{"formula": "half-Heusler TiNiSi", "xc": "MACE-MPA-0 (machine-learned potential)", "VRH shear modulus G [GPa]": 70.73, "E_VRH [GPa]": 182.0, "stiffness matrix element C11 [GPa]": 221.0, "stiffness matrix element C12 [GPa]": 102.5, "stiffness matrix element C44 [GPa]": 79.65, "Poisson's ratio (Hill)": 0.286}
{"formula": "Li2 Nb1 O6 Ta1", "sg": "R-3", "xc": "PBE", "remark": "without LO-TO splitting", "highest Γ-point phonon frequency [1/cm]": 868}
{"formula": "Mg1 Pb1 Se2(11-20) surface", "sg": "R-3m", "case": "film thickness 6.1 Å", "xc": "HSE06@PBE", "computed energy gap [eV]": 0.8}
{"formula": "Mo1 S1 Se2 Te1 W1", "case": "2D sheet", "xc": "r²SCAN", "remark": "doubtful: it includes the strain energy of another functional's geometry", "mixing enthalpy ΔH_mix with respect to WMoS₃Te and WMoSe₃Te in the same 2D structure [meV atom⁻¹]": 7.910}
{"formula": "sphalerite (ZnS)", "xc": "PBEsol", "lattice parameter a [Å]": 5.355, "D_calc [g/cm³]": 4.215, "⟨dNN⟩ [Å]": 2.319, "mean separation ⟨d⟩ between sulfur and its 4 closest neighbors [Å]": 2.319, "experiment": "a = 5.423 Å (zincblende, 298 K), density = 4.09 g/cm³ (sphalerite)"}
{"formula": "Ge1 Si1 Sn1(100) surface", "sg": "Imm2", "case": "film thickness: 4.1 Å, termination: H", "xc": "PBE", "conduction band minimum below the vacuum level [eV]": 3.0}
{"formula": "In2 S4 Zn1", "case": "S-site Cl (next to 3 Zn) in a sheet, on 1 of 16 sublattice sites", "xc": "PBE", "lattice parameter a [Å]": 3.942, "separation of the outermost nuclei along the surface normal [Å]": 9.601, "doped-site bond distance d_avg, averaged over the 3 nearest neighbours [Å]": 2.535, "per-atom area change ΔA/A0 [%]": 1.226}
{"formula": "InGa3O6", "sg": "R3", "xc": "PBEsol", "E_f [eV per atom]": -1.9}